DFT results

Calculations on a surface O atom (bonded to Si, and to In of the adsorbate; accepting an H bond from O; 0.4 Å below the adsorbate-free surface's top heavy atom) beside the adsorbed product of the step O-InMe2* + NH3 → O-InMe(NH2)* + CH4 (earlier: InMe3 binds at O-H and loses Me as CH4) on OH-terminated α-cristobalite SiO₂(101) bearing 4.9 single Si–OH groups per square nanometer (coverage 0.61 per nm²) with r²SCAN on r²SCAN+rVV10 geometries (remark: the product may have lower forms) yield a ground-state Bader charge of O of -1.50 e and a Bader atomic charge q(O) in the core-hole final state, hole charge counted of -0.85 e.
Calculations on molecular N₂ trapped interstitially in an amorphous In/Ga/Zn oxide, In:Ga:Zn = 3:2:1 (mean over sites beside voids) with HSE06 hybrid DFT (remark: a learned potential made the glass; not checked against measurements; a lower hop is often missed; one hop doesn't show how mobile it is) yield a lowest activation barrier ΔE‡ for single-step N₂ migration (charge 0) of 1.59 eV.
With r²SCAN-D4//ωB97X-D3(BJ), we obtain for the gas-phase ligand exchange PtH2(MeCp)(CH3) + AlH3 → PtH3(MeCp) + AlH2(CH3) (remark: not checked against measurements; part of the path wasn't followed, so the barrier may be higher) a singlet TS enthalpy at 298 K with respect to the isolated reactants (step 2 of 2) of -52.2 kJ mol⁻¹.
Calculations on Cl trapped at a vacancy in Nb (space group Im-3m) with r²SCAN+rVV10 on rescaled r²SCAN geometries (remark: not checked against measurements) yield a log10 of the vacancy concentration per host atom required to trap 50% of the Cl at 100 °C of -37.6, a log10 of the vacancy concentration per host atom required to trap 50% of the Cl at 400 °C of -21.3 and a log10 of the vacancy concentration per host atom required to trap 50% of the Cl at 800 °C of -13.8.